Calculated properties

- RbSrPd4Tl2 (P2/m, No. 10): DFT (r2SCAN) density 7.88 g/cm³, energy above competing phases 53 meV/atom, cohesive energy 3.23 eV/atom, states at Fermi level 0.40 per eV per atom